First-principles data

ScNi (space group Pm-3m, no. 221), (110) face, outermost layer ScNi, subsurface ScNi by r2SCAN -> isotropic surface stress f (tensile positive) 1.7 N/m
Y2ZnS4 (space group Pnma, no. 62), (100) face, outermost layer Y, subsurface 2 S by r2SCAN -> surface energy σ 0.8 J/m^2
AsO2 (space group Pnma, no. 62), fluorine at the oxygen position, 4c site (0.41, 0.25, 0.44), most favorable growth conditions for this defect by r2SCAN+rVV10 with HSE06 band edges (remark: further charges may be stable) -> charge-state +1 formation energy (E_F at the VB maximum) -1.77 eV, charge-state -1 formation energy (E_F at the VB maximum) 3.67 eV
Sb2S3 (space group C2/m, no. 12), oxygen at the sulfur position, 4i site at (0.29, 0, 0.37) by r2SCAN+rVV10 with HSE06 band edges (remark: further charges may be stable) -> E(0/2-) - E_VBM 1.32 eV, E_CBM - E(0/2-) 0.29 eV
CdS0.25Te0.75 (space group P63mc, no. 186), random solid solution by r2SCAN+rVV10 -> volume 32 Å³ per atom
Tb2SiCl2 (space group P-3m1, no. 164), silicon vacancy, under the most favorable growth conditions for the defect by r2SCAN+rVV10 with HSE06 band edges (remark: further charges may be stable) -> defect formation energy at mid-gap 0.54 eV
ZrNi2 (space group Fd-3m), Ni and Zr on each other's sites, charge: 0 by r2SCAN -> energy cost of swapping two nearby atoms -0.23 eV
CuGa2AsTe2 (space group I-4m2), (100) surface, ending in CuGa2AsTe2 over CuGa2AsTe2, from the bulk band edges by HSE06 -> E_vac − E_VBM 4.9 eV
BaP4Te2 (space group Pnma, no. 62), (100) face, outermost layer Te, subsurface Ba, from the bulk band edges by HSE06 -> E_vac − E_VBM 5.0 eV
Ni2Ta9S6 (space group P-62m), (10-10) surface, ending in half a plane of TaS2 over Ta by r2SCAN -> isotropic surface stress f (tensile positive) -1.1 N/m
angelellite (Fe4O3(AsO4)2), (10-2) face, outermost layer O, subsurface O and O by r2SCAN+U -> vertical relaxation of surface oxygen (negative towards the centre of the slab) -0.23 Å
Ba2Si5N8 (space group Pmn21), (100) surface, ending in half a plane of Si2N4 over Ba2Si3N4 by r2SCAN -> vertical relaxation of surface silicon (negative towards the centre of the slab) -0.28 Å